compound  space group  system  method  defect formation energy ΔH$_{D}$,q (q = +1, E$_{F}$ = E$_{V}$) [eV]  defect formation energy ΔH$_{D}$,q (q = 0, E$_{F}$ = E$_{V}$) [eV]  defect formation energy ΔH$_{D}$,q (q = -1, E$_{F}$ = E$_{V}$) [eV]  defect formation energy ΔH$_{D}$,q (q = -2, E$_{F}$ = E$_{V}$) [eV]  defect formation energy ΔH$_{D}$,q (q = -3, E$_{F}$ = E$_{V}$) [eV]
MgCdSi2As4  I-4  Sm on Cd's site, in the growth that favours it most  r2SCAN with HSE06 band edges  1.09  2.74  4.57  6.66  9.34